First-principles data

When a Re-for-Al substitution in AlN (aluminum nitride) (net spin 1 μB at charge +1 and 0 μB at charge 0) is calculated with HSE06 + one-dimensional multiphonon theory (remark: other routes probably dominate; such values missed their lab check badly, and real capture can be far faster), the direct multiphonon capture cross-section at 300 K (electron capture at charge +1) is 3.9e-24 cm², the direct multiphonon capture cross-section at 150 K (electron capture at charge +1) is 1.4e-24 cm², the direct multiphonon capture cross-section at 450 K (electron capture at charge +1) is 1.7e-23 cm², the direct multiphonon capture coefficient at 300 K (electron capture at charge +1) is 8.2e-17 cm³/s and the activation energy of the capture cross-section near 300 K (electron capture at charge +1) is 0.07 eV.
We ran HISS + one-dimensional multiphonon theory with HSE06 coupling on Au on Mg's site in MgO in Fm-3m (net spin 0 μB at charge +3 and 1 μB at charge +2) (remark: other routes probably dominate; the repulsion is overstated; such values missed their lab check badly, and real capture can be far faster) and found that its direct multiphonon capture cross-section at 300 K (hole capture at charge +2) is 2.2e-24 cm².
We ran HISS + one-dimensional multiphonon theory with HSE06 coupling on an interstitial F atom complexed with a P-for-N substitution in GaN (gallium(III) nitride) (net spin 1 μB at charge 0 and 0 μB at charge -1) (remark: one charge is never the lowest (negative U); such values missed their lab check badly, and real capture can be far faster) and found that its direct multiphonon capture cross-section at 300 K (electron capture at charge 0) is 3.3e-20 cm² and its direct multiphonon capture cross-section at 300 K (hole capture at charge -1) is 6.8e-15 cm².
When an O vacancy complexed with a La-for-Al substitution in α-aluminum oxide in R-3c, No. 167 (net spin 1 μB at charge -1 and 0 μB at charge -2) is calculated with HISS + one-dimensional multiphonon theory with HSE06 coupling (remark: the spin is unsure; depends on where the coupling is taken; such values missed their lab check badly, and real capture can be far faster), the direct multiphonon capture cross-section at 300 K (electron capture at charge -1) is 3.5e-18 cm².
When a Ti-for-Y substitution in cubic yttria (on the Y site with 6 O neighbours at a mean 2.28 Å, net spin 0 μB at charge +1 and 1 μB at charge 0) is calculated with HSE06 + one-dimensional multiphonon theory (remark: other routes probably dominate; such values missed their lab check badly, and real capture can be far faster), the direct multiphonon capture cross-section at 300 K (electron capture at charge +1) is 1.1e-15 cm², the direct multiphonon capture cross-section at 150 K (electron capture at charge +1) is 1.6e-15 cm², the direct multiphonon capture cross-section at 450 K (electron capture at charge +1) is 1.1e-15 cm², the direct multiphonon capture coefficient at 300 K (electron capture at charge +1) is 1.9e-08 cm³/s and the activation energy of the capture cross-section near 300 K (electron capture at charge +1) is 0.00 eV.
When a vacancy of In next to interstitial H in InGaZnO4 in P2/m (with its cations ordered, on the In site with 6 O neighbours at a mean 2.19 Å, net spin 1 μB at charge -1 and 0 μB at charge -2) is calculated with r2SCAN + one-dimensional multiphonon theory with HSE06 coupling (remark: from an extrapolated curve; near or past the s-wave limit, so it only shows fast capture; such values missed their lab check badly, and real capture can be far faster), the direct multiphonon capture cross-section at 300 K (hole capture at charge -2) is 1.4e-13 cm².
When a P-for-Si substitution complexed with a P-for-Si substitution in β-silicon nitride (net spin 1 μB at charge +1 and 0 μB at charge 0, in a metastable form at charge +1) is calculated with r2SCAN + one-dimensional multiphonon theory with HSE06 coupling (remark: it has rearranged away from the named sites; one charge is never the lowest (negative U); from an extrapolated curve; other routes probably dominate; depends on where the coupling is taken; such values missed their lab check badly, and real capture can be far faster), the direct multiphonon capture cross-section at 300 K (electron capture at charge +1) is 2.2e-20 cm².
When an interstitial H atom complexed with an Y-for-Hf substitution in m-hafnia (net spin 1 μB at charge -1 and 0 μB at charge -2, in a metastable form at charge -2) is calculated with HSE06 + one-dimensional multiphonon theory (remark: one charge is never the lowest (negative U); the pair isn't bound at some charges; one charge would lose its carrier to a band; such values missed their lab check badly, and real capture can be far faster), the direct multiphonon capture cross-section at 300 K (electron capture at charge -1) is 2.4e-19 cm², the direct multiphonon capture cross-section at 150 K (electron capture at charge -1) is 5.3e-22 cm², the direct multiphonon capture cross-section at 450 K (electron capture at charge -1) is 3.1e-18 cm², the direct multiphonon capture coefficient at 300 K (electron capture at charge -1) is 2.2e-12 cm³/s and the activation energy of the capture cross-section near 300 K (electron capture at charge -1) is 0.19 eV.
When Fe on Hf's site in HfZrO4 in Pc (net spin 5 μB at charge +1 and 6 μB at charge 0) is calculated with r2SCAN + one-dimensional multiphonon theory with HSE06 coupling (remark: the same atoms are lower as another defect; the spin is unsure; a lower electronic state was found; the host also self-traps holes; from an extrapolated curve; such values missed their lab check badly, and real capture can be far faster), the direct multiphonon capture cross-section at 300 K (hole capture at charge 0) is 3.4e-16 cm².
We ran DD-r2SCAN + one-dimensional multiphonon theory with HSE06 coupling on an Ir-for-Si substitution in zinc-blende Si₀.₅Ge₀.₅ in F-43m, No. 216 (an ordered alloy, net spin 0 μB at charge +1 and 1 μB at charge 0) (remark: from an extrapolated curve; other routes probably dominate; such values missed their lab check badly, and real capture can be far faster) and found that its direct multiphonon capture cross-section at 300 K (electron capture at charge +1) is 8.7e-22 cm².
We ran DD-r2SCAN + one-dimensional multiphonon theory with HSE06 coupling on a F-for-O substitution in rutile titania (net spin 0 μB at charge +1 and 1 μB at charge 0) (remark: depends on the cell's size; from an extrapolated curve; other routes probably dominate; such values missed their lab check badly, and real capture can be far faster) and found that its direct multiphonon capture cross-section at 300 K (electron capture at charge +1) is 9.5e-17 cm².
We ran HSE06 + one-dimensional multiphonon theory on an O vacancy complexed with a F-for-O substitution in alpha-quartz silicon dioxide (net spin 1 μB at charge 0 and 0 μB at charge -1, in a metastable form at charge 0) (remark: it has rearranged away from the named sites; one vibration describes it poorly; from an extrapolated curve; other routes probably dominate; such values missed their lab check badly, and real capture can be far faster) and found that its direct multiphonon capture cross-section at 300 K (hole capture at charge -1) is 3.5e-19 cm², its direct multiphonon capture cross-section at 150 K (hole capture at charge -1) is 2.5e-19 cm², its direct multiphonon capture cross-section at 450 K (hole capture at charge -1) is 8.1e-19 cm², its direct multiphonon capture coefficient at 300 K (hole capture at charge -1) is 2e-12 cm³/s and its activation energy of the capture cross-section near 300 K (hole capture at charge -1) is 0.04 eV.
We ran r2SCAN + one-dimensional multiphonon theory with HSE06 coupling on a Ge-for-La substitution in hexagonal lanthana in P-3m1, No. 164 (net spin 0 μB at charge -1 and 1 μB at charge -2) (remark: one charge is never the lowest (negative U); one vibration describes it poorly; from an extrapolated curve; such values missed their lab check badly, and real capture can be far faster) and found that its direct multiphonon capture cross-section at 300 K (electron capture at charge -1) is 2e-24 cm².
When a Ge vacancy in tetragonal germania (net spin 2 μB at charge 0 and 1 μB at charge -1) is calculated with DD-r2SCAN + one-dimensional multiphonon theory with HSE06 coupling (remark: the same atoms are lower as another defect; such values missed their lab check badly, and real capture can be far faster), the direct multiphonon capture cross-section at 300 K (electron capture at charge 0) is 7.4e-21 cm².
We ran r2SCAN + one-dimensional multiphonon theory with HSE06 coupling on substitutional Pt complexed with substitutional Al in Si (silicon) (net spin 0 μB at charge +1 and 1 μB at charge 0) (remark: such values missed their lab check badly, and real capture can be far faster) and found that its direct multiphonon capture cross-section at 300 K (hole capture at charge 0) is 1.7e-14 cm².
We ran HSE06 + one-dimensional multiphonon theory on an In vacancy complexed with a Ga-for-In substitution in c-indium(III) oxide (on the In site with 6 O neighbours at a mean 2.19 Å and the In site with 6 O neighbours at a mean 2.19 Å, net spin 2 μB at charge +1 and 1 μB at charge 0) (remark: the same atoms are lower as another defect; the carrier changes its orbital on the way; the host also self-traps holes; from an extrapolated curve; such values missed their lab check badly, and real capture can be far faster) and found that its direct multiphonon capture cross-section at 300 K (hole capture at charge 0) is 3e-15 cm², its direct multiphonon capture cross-section at 150 K (hole capture at charge 0) is 5e-15 cm², its direct multiphonon capture cross-section at 450 K (hole capture at charge 0) is 2.2e-15 cm², its direct multiphonon capture coefficient at 300 K (hole capture at charge 0) is 1.6e-08 cm³/s and its activation energy of the capture cross-section near 300 K (hole capture at charge 0) is -0.02 eV.